DFT results

stack of nitrided SiO2 on Si(001), interface 2 / r2SCAN meta-GGA (remark: one small model of the interface; the same calculation in HSE06 missed its lab check) / valence band discontinuity, Ev(Si) − Ev(amorphous SiO₂): 3.19 eV / conduction band offset (CBO) of amorphous SiO₂ relative to Si, positive if the amorphous SiO₂ CBM is higher: 2.41 eV